DFT results

An O atom (bonded to 1 Ga and 2 Zn; 3.61 Å from the defect) at an O vacancy holding one H (charge +1; as H on metal; the missing O was bonded to 1 In and 2 Ga; nearest metals In at 2.0 Å, Ga at 2.7 Å, Ga at 2.9 Å, Zn at 3.2 Å and Zn at 3.3 Å) in amorphous InGaZnO₄ with a low mass density of 4.75 g cm⁻³ was studied in HSE06 on r2SCAN geometries (remark: such values missed their lab check; a learned potential made the glass; includes a lasting rearrangement of the glass), where its NQCC C_Q for ¹⁷O equals 5.38 MHz.